DFT results

monoclinic zirconium(IV) oxide (P2_1/c), Ga–Ta defect pair (Ga_Zr–Ta_Zr), charge +1, spin 1/2, about C1 symmetry, nucleus: Zr with 7 O at 2.04 to 2.30 Å, 2.3 Å from the atom with the most spin by DD-PBE0 on HSE06 geometries (remark: a lower, rearranged state exists; the isotropic part lacks core polarization) => axial ⁹¹Zr hyperfine coupling b (A∥ = a + 2b) 0.56 MHz
ZrSiO4 (zirconium(IV) silicate) (I4_1/amd), La–H defect pair (La_Zr–H_i), charge +2, spin 1, about C1 symmetry, nucleus: Zr with 8 O at 2.05 to 2.31 Å, 8.31 Å from the atom with the most spin by r²SCAN on HSE06 geometries (remark: the defect's images may have set the spin's place; the isotropic part lacks core polarization; in a test radical the isotropic part was over 25% off the all-electron value) => axial ⁹¹Zr hyperfine coupling b (A∥ = a + 2b) -0.18 MHz
ordered Hf0.5Zr0.5O2 (Pc), F–Y defect pair (F_O–Y_Zr), polar orthorhombic phase, Hf and Zr in alternate (001) planes, charge -1, spin 1/2, on the O site with 1 Hf and 2 Zr at a mean 2.11 Å, about C1 symmetry, nucleus: Zr with 6 O at 2.11 to 2.40 Å and 1 F at 2.19 Å, with the most spin by HSE06 (remark: hardly checked against measurements for such a metal; this charge is never the stable one; the orbital term is left out, and may be large; the isotropic part lacks core polarization) => axial ⁹¹Zr hyperfine coupling b (A∥ = a + 2b) -13.4 MHz